Computed values

formula & space group & case & functional & ∫(ρ↑ − ρ↓) dV over the atom's Voronoi cell [electrons] \\
\hline
diamond cubic Si & Fd-3m & Mn on Si's site, charge -2, spin 5/2, about Td symmetry, nucleus: Si with 4 Si at 2.33 to 2.36 Å, 3.87 Å from the atom with the most spin, mean of 12 alike & PBEsol on HSE06 geometries & 0.018 \\